Calculated properties

Compound	System	Functional	Remark	Result
amorphous In-Ga mixed oxide with a molar In-to-Ga ratio of 2:1	O atom (bonded to 1 In and 2 Ga; to 2 In and 2 Ga without the defect; 3.91 Å from the defect) at interstitial H (charge -1; as H on metal; nearest metals In at 1.9 Å, In at 1.9 Å, Ga at 2.5 Å, Ga at 2.6 Å and In at 3.2 Å)	HSE06 on r2SCAN geometries	such values missed their lab check; a learned potential made the glass; usually not the lowest form at this charge; includes a lasting rearrangement of the glass	quadrupole coupling C_Q of ¹⁷O 3.88 MHz
Pt_2 on H-terminated Si(100)-(2×1), one H per dimer atom	best structure found, including reacted configurations	rev-vdW-DF2	the same calculation in r2SCAN+rVV10 missed its lab check; it reacts with the surface, and a lower structure may well be missing	binding energy per atom against isolated adatoms (positive if bound) 0.29 eV; energy per atom relative to the bulk metal 0.63 eV
the gas-phase reaction ZrPh4 → ZrPh3 + Ph	-	PBE0-D3(BJ)	-	Zr-C distance to the leaving ligand in the reactant 2.208 Å; total Wiberg-Mayer bond order to the leaving ligand 0.84; relaxed force constant of the bond that breaks 187 N/m; Bader charge on the leaving ligand in the reactant -0.56 e; electronic dissociation energy to unrelaxed fragments 383 kJ/mol
intact Ga–O bond near the amorphous Al₂O₃/amorphous In₃GaZn₂O₈ interface	0.4 Å into the amorphous Al2O3 from interface 1, total charge 0, reaction: Ga-O + H2O → Ga-OH + H-O	r2SCAN + harmonic transition-state theory	one path at one site in one model; may include a change elsewhere in the stack; only H's modes are counted, with one too many at the saddle; no tunnelling; not checked against measurements	kinetic isotope effect on the forward rate, hydrogen over deuterium (at 125 °C) 2.5; kinetic isotope effect on the forward rate, hydrogen over deuterium (at 400 °C) 1.6
Zn at the symmetric tilt GB in hcp Ru with boundary plane (112̄2) and tilt axis [11̄00]	dopant on Ru site, 1.06 dopant atoms/nm²	LAK + Landauer transport	the same calculation in r2SCAN missed its lab check on pure metals' clean boundaries; may not be converged	specific resistance added to the clean boundary's 0.084 fΩ m²; specific resistance 0.478 fΩ m²; mean electron reflection probability 44.6 %; Landauer conductance per area 0.9338 ×10¹⁵ S/m²
single Mo atom on freestanding pristine monolayer GaS	at the relaxed adatom position	r2SCAN+rVV10	-	Bader charge of Mo 0.36 e; Hirshfeld moment of Mo 5.09 μB; net spin moment 6 μB; shortest Mo-S distance 2.85 Å
wurtzite gallium(III) nitride	hydrogen-beryllium pair (Hᵢ–Be_{Ga}), charge 0, C3v symmetry, local vibrational mode: the 2nd highest of 5, shared by the defect's H and Be, 2-fold degenerate	PBEsol at r2SCAN's lattice	-	harmonic wavenumber 812 cm-1
α-PbO₂-type TiO₂ supercell (8 formula units) containing 1 Gd_Ti and 1 F_O substitutional defects	relaxed to zero stress, lowest-energy configuration sampled	HSE06 on r2SCAN+rVV10 geometries	the same calculation in r2SCAN+rVV10 missed its lab check; the α-PbO2-type cell is partly reconstructed; these methods wrongly put other TiO2 phases below rutile; the α-PbO2-type cell's phonons weren't tested	energy relative to the rutile phase -16.6 meV per formula unit
benzaldehyde adsorbed on W(110), with half a layer of O in threefold hollows (2×1)	associative (non-dissociative) adsorption at 0.88 nm⁻²	rev-vdW-DF2	not checked against measurements	adsorption energy (negative if bound) -1.63 eV
HCN* on TiSi₂(131) (C54 phase, Si/Ti termination, cell with a < b < c)	-	rev-vdW-DF2	the surface itself rearranges	zero-point energy change on adsorption 0.07 eV; net Bader charge on the adsorbate -1.58 e; work function change on adsorption (one adsorbate per 1.11 nm²) 0.00 eV; highest harmonic wavenumber of the adsorbate 3004 cm-1
hydrogenated amorphous silicon carbonitride (SiCN:H) with 21% H (modelled as Si46N32C26H28)	reaction Si-N + HF → Si-F + H-N of one molecule with one Si-N bond, at one 1.79 Å bond picked for a low product, with the attacked Si bonded to 1 H and 3 N, and the leaving N to 3 Si at angles of 89° and 120° to the bond	r2SCAN+rVV10	the glass is a bond-switching model; this glass's gap and easiest reactions may be those of defects	zero-point correction to the energy of the molecule beside the bond before it reacts (relative to the free gas and the empty glass) 0.07 eV; zero-point correction to the reaction energy (from the free gas and the empty glass) 0.12 eV
gas-phase reaction PtI2 → PtI + I	-	ωB97M-V//PBE0-D3(BJ)	not checked against measurements; spin-orbit coupling is treated only roughly; the program warned about an electronic state	reaction enthalpy at 298 K 206.2 kJ/mol
polar orthorhombic (Pca21) Hf0.5Zr0.5O2 with La on 6.25% of the cation sites and compensating vacancies on 1.56% of the O sites	clamped to the polar phase's (111) plane at -1% biaxial strain, in its own lowest orientation, one quasi-random Hf15Zr15La2O63 cell	r2SCAN+rVV10	-	effective coordination number of O 3.3; mean bond length of O 2.135 Å
SrZrO₃ (perovskite)	(110) epilayer, -2% equibiaxial strain, Pnma	r2SCAN+rVV10	not checked against measurements	effective coordination number of Zr 6; largest displacement of Zr from its ideal site 0.00 Å; largest displacement of O from its ideal site 0.48 Å
Hf₀.₅Zr₀.₅O₂:Sr (3.12 cat%) in the monoclinic P21/c phase with compensating V_O on 1.56% of sites	zero stress, one Zr₁₆Hf₁₅SrO₆₃ special quasirandom structure (SQS)	LDA	-	mean static permittivity (at fixed strain) 18.5; lowest principal static permittivity (at fixed strain) 15.3; middle principal static permittivity (at fixed strain) 19.4; highest principal static permittivity (at fixed strain) 20.8
rutile TiO2 with 1 Al for Ti and 1 Sb for Ti in 16 formula units	lowest arrangement found, stress-free, space group Fmm2	r2SCAN+rVV10	not checked against measurements	effective coordination number of Sb 6; largest displacement of Sb from its ideal site 0.00 Å; mean bond length of Al 1.915 Å; shortest bond of Al 1.895 Å; effective coordination number of Al 6; largest displacement of Al from its ideal site 0.02 Å